crystal & case & functional & remark & net Bader charge of the krypton atom [e] & maximum displacement d$_{max}$ of any glass atom [Å] & E$_{strain}$ (glass) [eV] \\
\hline
organosilicate glass (SiCOH) with CH2 as a quarter of its bridges (modelled as Si32C16O48H32) & one Kr atom, at one cell's lowest site, centred 3.05 Å from the nearest atom of the undisturbed glass, closest contact Kr to H 3.11 Å, at rest & r2SCAN+rVV10 & the glass is a bond-switching model & 0.00 & 0.08 & 0.00 \\
vitreous ZrO$_{2}$ & one Kr atom, saddle point at a single cell's diffusion bottleneck, in an Zr5O5 ring, centered 1.12 Å from the closest atom of the guest-free glass, closest contact d(Kr–O) = 2.48 Å & r2SCAN+rVV10 & a learned potential made the glass; bonds of the glass change; one of the path's saddles is unconfirmed, so the barrier may be too low; a lower path may be missing & 0.03 & 1.90 & 3.85 \\
OSG (SiCOH) with two methyl groups per three Si atoms (modeled as Si$_{27}$C$_{18}$O$_{45}$H$_{54}$) & one Kr atom, lowest-energy interstitial site of one cell, centre 2.87 Å from the nearest pristine host atom, shortest contact with the host Kr···H 2.97 Å, static configuration & r2SCAN+rVV10 & the glass is a bond-switching model & 0.00 & 1.85 & 0.02 \\
amorphous SiO$_{2}$ containing one OH for every six silicon atoms (simulated as Si$_{36}$O$_{75}$H$_{6}$) & one Kr atom, lowest-energy interstitial site of one cell, centre 3 Å from the nearest pristine host atom, shortest contact with the host Kr···O 3.15 Å, static configuration & r2SCAN+rVV10 & the glass is a bond-switching model & 0.02 & 0.16 & 0.03 \\